{"compound": "transition state for diffusion of N into the stepped Ir(211) surface", "system": "the weakest-bound atom of a 9.6 N atoms/nm² adlayer (7 per cell), others kept on the surface, between its most stable site within 2.15 Å below the surface and that 2.15–4.3 Å deep", "method": "rev-vdW-DF2", "height h of N above the top atoms of the bare surface [Å]": -1.96, "shortest N–Ir distance [Å]": 1.85, "d(N–N) to the nearest other atom of the adlayer [Å]": 3.59, "Bader charge on N [e]": -0.72}
{"compound": "N(ads) on the Sc-terminated (010) face of ScSi", "system": "axes c < a < b, 1.7×10¹⁴ N atoms/cm², most stable site", "method": "rev-vdW-DF2", "remark": "run without spin, though it may be magnetic", "height h of N above the top atoms of the bare surface [Å]": 0.66, "shortest N–Si distance [Å]": 1.97, "shortest N–Sc distance [Å]": 2.08, "Bader charge on N [e]": -1.85}
{"compound": "subsurface interstitial N under the Al/Ru-terminated RuAl(110) surface", "system": "the most weakly bound atom of an adsorbed layer of 5.3 N atoms/nm² (4 per cell), with the others left on the surface, most stable site up to 2.15 Å deep", "method": "rev-vdW-DF2", "height h of N above the top atoms of the bare surface [Å]": -0.93, "shortest N–Al distance [Å]": 1.88, "shortest N–Ru distance [Å]": 2.06, "d(N–N) to the nearest other atom of the adlayer [Å]": 3.65, "Bader charge on N [e]": -1.68}
{"compound": "saddle point for N migration into the Ru(10-11) surface", "system": "N overlayer of areal density 4.5 nm⁻² (3 atoms per cell), most weakly held atom between its optimal sites on the surface and no more than 2.15 Å beneath it, remainder left adsorbed", "method": "rev-vdW-DF2", "height h of N above the top atoms of the bare surface [Å]": -0.23, "shortest N–Ru distance [Å]": 1.84, "d(N–N) to the nearest other atom of the adlayer [Å]": 3.64, "Bader charge on N [e]": -0.96}
{"compound": "subsurface interstitial N under the Si-terminated PtSi(011) surface", "system": "axes b < a < c, 1.3 N atoms/nm², most stable site 2.37 to 4.73 Å deep", "method": "rev-vdW-DF2", "height h of N above the top atoms of the bare surface [Å]": -4.68, "shortest N–Si distance [Å]": 1.76, "shortest N–Pt distance [Å]": 2.12, "Bader charge on N [e]": -1.99}